First-principles data

formula, case, method, remark, result
"native cobalt oxide, modelled as wurtzite CoO(0001) with 5.7 bridging OH/nm²", "reaction O-H* + HfCl4 → O-HfCl3* + HCl at a full inhibitor layer of (dimethylamino)trimethylsilane (bound by SiMe3(NMe2) + H* → SiC3H9* + C2H7N; 2.8 per nm²), less one molecule per cell,, A = 1.40 nm², P = 10 Pa", transition-state theory on rev-vdW-DF2//r2SCAN+rVV10, "not checked against measurements; from a constrained structure, not a true saddle; the products lie above the transition state; this method nearly closes the oxide's gap; with estimated vibrations", "activation energy of the reaction from the adsorbed state, from the local Arrhenius slope at 250 °C 0.89 eV; lg(k/s⁻¹) for the reaction starting from the adsorbed state, 250 °C 4.6; log10 of the reactive sticking coefficient at 250 °C 0.0"
bare TiN(100) surface, "reaction MoOCl4 → MoOCl3* + Cl* at a full inhibitor layer of 3-hexyne (bound by hexyne → C6H9* + ½ H2; 2.8 per nm²), less one molecule per cell,, A = 1.78 nm², P = 10 Pa", transition-state theory on r2SCAN+rVV10, not checked against measurements; its electronic state is in doubt; with estimated vibrations, "activation energy of the reaction from the adsorbed state, from the local Arrhenius slope at 400 °C 0.68 eV; log10 of the prefactor of the reaction from the adsorbed state in s⁻¹ at 400 °C 13.2; lg(k/s⁻¹) for the reaction starting from the adsorbed state, 400 °C 8.1; log10 of the rate constant of the reverse reaction in s⁻¹ at 400 °C 11.4; base-10 logarithm of the per-site forward rate in s⁻¹ at 400 °C, assuming no reverse reaction 4.1"
methylated amorphous SiO2 with 2.8 Si-CH3/nm² and 1.4 OH/nm² (model of SiOCH), "reaction O-H* + Cu(hfac)2 → O-Cu(hfac)* + Hhfac (Cu(hfac)2 = bis(hexafluoroacetylacetonato)copper), A = 2.90 nm², P = 10 Pa", transition-state theory on ωB97M-V//r2SCAN+rVV10, r2SCAN+rVV10 missed its lab check on sticking probabilities; one patch of a glass that a learned potential made; the slab may have a lower form, "activation energy of the reaction from the adsorbed state, from the local Arrhenius slope at 250 °C 1.27 eV; lg(k/s⁻¹) for the reaction starting from the adsorbed state, 250 °C 0.4; log10 of the reactive sticking coefficient at 250 °C -6.6"
bare Ru(0001), "reaction Ir(MeCp)(chd) → Ir(chd)* + MeCp* (Ir(MeCp)(chd) = (1,3-cyclohexadiene)(methylcyclopentadienyl)iridium), 1.01 nm² cell, gas at 10 Pa", transition-state theory on rev-vdW-DF2//r2SCAN+rVV10, this method missed its lab check on sticking probabilities; a higher saddle may lie on the way; crowded by its periodic images; the adsorbed molecule has a nearly broken bond, "activation energy of the reaction from the adsorbed state, from the local Arrhenius slope at 250 °C 0.27 eV; lg(k/s⁻¹) for the reaction starting from the adsorbed state, 250 °C 11.7"
amorphous HfO2 surface bearing 6.7 OH groups per nm², "reaction O-H* + GeCl4 → O-GeCl3* + HCl, A = 1.19 nm², P = 10 Pa", transition-state theory on optB88-vdW//r2SCAN+rVV10, r2SCAN+rVV10 missed its lab check on sticking probabilities; a higher saddle may lie on the way; one patch of a glass that a learned potential made; the saddle may be that of another motion, "activation energy of the reaction from the adsorbed state, from the local Arrhenius slope at 250 °C 0.45 eV; lg(k/s⁻¹) for the reaction starting from the adsorbed state, 250 °C 10.3; log10 of the reactive sticking coefficient at 250 °C 0.0"
clean W(110), "reaction Hf(NO3)4 → HfN4O12* (with its ring open) at a full inhibitor layer of acetic acid (bound by AcOH → C2H3O2* + ½ H2; 7.4 per nm²), A = 1.48 nm², P = 10 Pa", transition-state theory on rev-vdW-DF2//r2SCAN+rVV10, "not checked against measurements; from a constrained structure, not a true saddle; its electronic state is in doubt; other bonds change too; the adsorbed precursor is ionized, so this holds only at about one per cell; the inhibitors move aside, over an unknown barrier; the top may be a constrained point on the way into the layer; with estimated vibrations", "activation energy of the reaction from the adsorbed state, from the local Arrhenius slope at 250 °C 1.78 eV; lg(k/s⁻¹) for the reaction starting from the adsorbed state, 250 °C -6.0"
"Si(100)-(2×1):OH,H (one pair per dimer, OH confined to one side of the dimer row)", "reaction O-[C3H9Si]* + HfCl4 → O-HfCl3* + [C3H9Si]Cl at a full inhibitor layer of (dimethylamino)trimethylsilane (bound by SiMe3(NMe2) + H* → SiC3H9* + C2H7N; 3.4 per nm²), A = 1.18 nm², P = 10 Pa", transition-state theory on rev-vdW-DF2//r2SCAN+rVV10, "not checked against measurements; from a constrained structure, not a true saddle; with estimated vibrations", "activation energy of the reaction from the adsorbed state, from the local Arrhenius slope at 250 °C 3.38 eV; lg(k/s⁻¹) for the reaction starting from the adsorbed state, 250 °C -21.2; log10 of the reactive sticking coefficient at 250 °C -36.0"
hydroxylated hexagonal La2O3(0001) slab with a surface OH concentration of 10.0 nm⁻², "reaction Ru(dmbd)(CO)3 → Ru(dmbd)(CO)2* + CO (Ru(dmbd)(CO)3 = tricarbonyl(2,3-dimethylbutadiene)ruthenium), A = 1.20 nm², P = 10 Pa", transition-state theory on optB88-vdW//r2SCAN+rVV10, "r2SCAN+rVV10 missed its lab check on sticking probabilities; a lower path may exist; the slab has a lower form; the surface has many forms, and lower ones may exist", "activation energy of the reaction from the adsorbed state, from the local Arrhenius slope at 250 °C 1.34 eV; lg(k/s⁻¹) for the reaction starting from the adsorbed state, 250 °C -0.4; log10 of the rate constant of the reverse reaction in s⁻¹ at 250 °C 5.1; log10 of the reactive sticking coefficient at 250 °C -10.7"
bare Cu(100), "reaction Ru(tmm)(CO)3 → Ru(tmm)(CO)2* + CO* (Ru(tmm)(CO)3 = tricarbonyl(trimethylenemethane)ruthenium) at a full inhibitor layer of aniline (bound by aniline → C6H6N* + ½ H2; 3.9 per nm²), 1.01 nm² cell, gas at 10 Pa", transition-state theory on optB88-vdW//r2SCAN+rVV10, "not checked against measurements; a surface atom is drawn up, over an unknown barrier; from a constrained structure, not a true saddle; with estimated vibrations", "activation energy of the reaction from the adsorbed state, from the local Arrhenius slope at 250 °C 2.28 eV; lg(k/s⁻¹) for the reaction starting from the adsorbed state, 250 °C -9.2; log10 of the rate constant of the reverse reaction in s⁻¹ at 250 °C 11.8; base-10 logarithm of the per-site forward rate in s⁻¹ at 250 °C, assuming no reverse reaction -16.2"
amorphous WO3 with 4.1 OH per nm² (a model of tungsten's native oxide), "reaction [C4H9O3P]H* + HfCl4 → [C4H9O3P]HfCl3* + HCl at a full inhibitor layer of butylphosphonic acid (bound by BuPO3H2 + OH* → PC4H10O3* + H2O; 1.4 per nm²), less one molecule per cell,, 1.46 nm² cell, gas at 10 Pa", transition-state theory on ωB97M-V//r2SCAN+rVV10, not checked against measurements; one patch of a glass that a learned potential made; with estimated vibrations, "activation energy of the reaction from the adsorbed state, from the local Arrhenius slope at 250 °C 0.43 eV; lg(k/s⁻¹) for the reaction starting from the adsorbed state, 250 °C 8.9; log10 of the rate constant of the reverse reaction in s⁻¹ at 250 °C 10.9; activation energy from the local Arrhenius slope for gaseous product desorption at 250 °C 0.31 eV; common logarithm of k_des in s⁻¹ for the volatile product at 250 °C 12.9; log10 of the reactive sticking coefficient at 250 °C 0.0"
clean Mo(110), "reaction [C6H6N]* + Si(OH)(OtBu)3 → OH* + [C6H6N]Si(OtBu)3* (Si(OH)(OtBu)3 = tris(tert-butoxy)(hydroxy)silane) at a full inhibitor layer of aniline (bound by aniline → C6H6N* + ½ H2; 2.6 per nm²), less one molecule per cell,, A = 1.54 nm², P = 10 Pa", transition-state theory on rev-vdW-DF2//r2SCAN+rVV10, not checked against measurements; with estimated vibrations, "activation energy of the reaction from the adsorbed state, from the local Arrhenius slope at 250 °C 1.30 eV; lg(k/s⁻¹) for the reaction starting from the adsorbed state, 250 °C -0.4; log10 of the rate constant of the reverse reaction in s⁻¹ at 250 °C 1.2; base-10 logarithm of the per-site forward rate in s⁻¹ at 250 °C, assuming no reverse reaction -5.1"
amorphous Si3N4 functionalized with fluorine at 4.3 atoms/nm² and NH at 4.3 groups/nm², "reaction Mo(PhEt)2 → Mo(PhEt)* + PhEt (Mo(PhEt)2 = bis(ethylbenzene)molybdenum), A = 1.16 nm², P = 10 Pa", transition-state theory on optB88-vdW//r2SCAN+rVV10, "r2SCAN+rVV10 missed its lab check on sticking probabilities; a lower path may exist; an upper limit; crowded by its periodic images; from a constrained structure, not a true saddle; its edge-sharing tetrahedra may be unusually reactive; one patch of a glass that a learned potential made; the slab has a lower form; with estimated vibrations", "activation energy of the reaction from the adsorbed state, from the local Arrhenius slope at 250 °C 2.03 eV; lg(k/s⁻¹) for the reaction starting from the adsorbed state, 250 °C -8.5"